Calculated properties

r²SCAN+rVV10 run on LiZn₂ScS₄ (P3m1, #156) finished: formation energy per atom = -1.5 eV atom⁻¹
r²SCAN+rVV10 run on Hf₂O₃Se (R-3m, #166) finished: average volume per atom = 15 Å³/atom
r²SCAN+rVV10 run on ZnTiSb₂O₆ (R3, #146) finished: formation energy per atom = -2.0 eV atom⁻¹
PBEsol+DMFT at 600 K with a fixed double counting run on MnFe₃B₂ (Fmm2, #42), double counting: fixed, bands: pbesol, kelvin: 600 finished: magnetic-ion character at the poorer band edge in DMFT, set to 0 if gapless or if a wide band determines the gap = 0.00 %
r²SCAN+rVV10 run on BeSn₂N₂ (P2₁2₁2₁, #19) finished: average volume per atom = 15 Å³/atom
r2SCAN run on Ca2Ga2TaN5 (Cmc21), no spin finished: ρ_calc = 5.55 g/cc, E_coh = 5.24 eV atom⁻¹
r²SCANh run on In₂CrO₅ (Pnma, #62) finished: band gap calculated with the r2SCANh hybrid functional = 1.24 eV, minimum direct gap minus fundamental gap from r2SCANh = 0.07 eV
r2SCAN run on Ti₈VCr₃Sn₄ (P-43m, #215) finished: compression modulus = 110 GPa
r²SCAN+U run on MoO(PO₄) (P4/n, #85) finished: modulus of rigidity (G) = 47 GPa, elastic modulus (E) = 109 GPa
r2SCAN run on Cr₈B (Pmmm, #47) finished: maximum atomic magnetic moment μ_max = 2.49 μ_B, volume magnetization μ0M = 0.06 T, magnitude of the spin polarization at the Fermi level = 16 %
PET-MAD, harmonic, on a structure that the potential relaxed and DFT didn't run on Sc₃Ge₂ (P2₁/c, #14) finished: lowest zone-center optical phonon frequency (MLIP, imaginary shown as negative) = 27 cm^-1, ML-potential frequency of the top Gamma-point phonon excluding the LO shift = 320 cm^-1, lowest phonon frequency at cell-doubling wavevectors from a machine-learning potential (negative if imaginary) = -47 cm^-1, most negative phonon frequency (MLIP, 0 if no imaginary modes) = -47 cm^-1, phonon ω_max (MLIP) = 320 cm^-1
a learned potential, quasi-harmonic to first order, on a structure that the potential relaxed and DFT didn't run on MoTcP2 (P-6m2) finished: linear thermal expansion coefficient αc at 300 K calculated with a machine learning interatomic potential = 5.5 10⁻⁶/K
r2SCAN run on ZrOS (P-62m, #189), (10-11) slab (remark: perhaps lowered by a distortion) finished: E_surf = 0.2 J/m²
r2SCAN run on VTlH (Pmmn, #59) finished: formation energy per atom = -0.1 eV atom⁻¹
r²SCAN+U run on Tm2Cr2O7 (P21) (remark: 4f moments left out; the magnetic order is undecided) finished: net spin moment = 0.4 Bohr magnetons per atom
r²SCAN+rVV10 run on AgCuCdGeSe₄ (I-4, #82) finished: compression modulus = 62 GPa
r2SCAN run on ScRuMoO₆ (P-42₁m, #113) finished: formation energy per atom = -2.3 eV atom⁻¹
r²SCAN+U+rVV10 run on Bi₂VO₄ (P1, #1) (remark: the magnetic order is undecided) finished: maximum atomic magnetic moment μ_max = 0.72 μ_B, volume magnetization μ0M = 0.01 T, magnitude of the spin polarization at the Fermi level = 1 %
r²SCAN+U+rVV10 run on MnCrF7 (P21/c) finished: formation energy per atom = -2.7 eV atom⁻¹
r²SCAN+rVV10 run on MnCu₄C₂S₂ (P1, #1) finished: net spin moment = 0.0 Bohr magnetons per atom
r2SCAN run on Ga₅Ge₂Bi (Pm, #6) finished: net spin moment = 0.0 Bohr magnetons per atom
r²SCAN+rVV10 run on Cu₂TiO₃(SeO₃) (P-1, #2) finished: ρ_calc = 4.90 g/cc, ΔE vs. competing phases = 51 meV/atom, E_coh = 4.84 eV atom⁻¹
HSE06 run on TlGaO₃ (P6₃/mmc, #194) finished: calculated band gap = 1.8 eV
r2SCAN run on DyMn₂Si₂ (I4/mmm, #139) finished: modulus of rigidity (G) = 90 GPa, elastic modulus (E) = 219 GPa